## cubic rocksalt (B1) ZnO with sodium and yttrium substituting 8.33% and 8.33% of the cations, respectively, relaxed lattice parameters and positions (zero stress), one Zn$_{40}$Na$_4$Y$_4$O$_{48}$ SQS, no configurational averaging
DFT (r2SCAN) results
remark: the same calculation in r2SCAN+rVV10 missed its lab check
energy relative to the wurtzite-type (B4) structure: 95.7 meV per formula unit

## Mg/Zr co-doped zinc-blende AlN (25% Mg and 25% Zr, as fractions of cation sites), relaxed lattice parameters and positions (zero stress), one Al$_{24}$Mg$_{12}$Zr$_{12}$N$_{48}$ SQS, no configurational averaging
r2SCAN+rVV10 results
remark: not checked against measurements
energy relative to the wurtzite-type (B4) structure: 34.1 meV per formula unit

## Zn/Ge co-doped zinc-blende GaN (8.33% Zn and 8.33% Ge, as fractions of cation sites), relaxed lattice parameters and positions (zero stress), one Ga$_{40}$Zn$_4$Ge$_4$N$_{48}$ SQS, no configurational averaging
DFT (LDA) results
remark: not checked against measurements
energy relative to the wurtzite-type (B4) structure: -10.0 meV per formula unit

## Be/Si co-doped zinc-blende AlN (16.7% Be and 16.7% Si, as fractions of cation sites), relaxed lattice parameters and positions (zero stress), one Al$_{32}$Be$_8$Si$_8$N$_{48}$ SQS, no configurational averaging
HSE06 on r2SCAN+rVV10 geometries results
remark: not checked against measurements
energy relative to the wurtzite-type (B4) structure: 13.9 meV per formula unit

## cubic rocksalt (B1) AlN with calcium and germanium substituting 16.7% and 16.7% of the cations, respectively, relaxed lattice parameters and positions (zero stress), one Al$_{32}$Ca$_8$Ge$_8$N$_{48}$ SQS, no configurational averaging
DFT (PBEsol) results
remark: the same calculation in r2SCAN+rVV10 missed its lab check
energy relative to the wurtzite-type (B4) structure: 332.4 meV per formula unit

## Mg/Mo co-doped zinc-blende GaN (12.5% Mg and 4.17% Mo, as fractions of cation sites), relaxed lattice parameters and positions (zero stress), one Ga$_{40}$Mg$_6$Mo$_2$N$_{48}$ SQS, no configurational averaging
DFT (LDA) results
remark: not checked against measurements
energy relative to the wurtzite-type (B4) structure: 14.6 meV per formula unit

## Sr/Ge co-doped zinc-blende GaN (12.5% Sr and 12.5% Ge, as fractions of cation sites), relaxed lattice parameters and positions (zero stress), one Ga$_{36}$Sr$_6$Ge$_6$N$_{48}$ SQS, no configurational averaging
DFT (PBEsol) results
remark: not checked against measurements
energy relative to the wurtzite-type (B4) structure: 4.3 meV per formula unit

## zinc blende ZnO with Se on 2.08% of the anion sites, stress-free, Zn48O47Se cell
r2SCAN+rVV10 results
remark: not checked against measurements
energy relative to the wurtzite-type (B4) structure: 15.5 meV per formula unit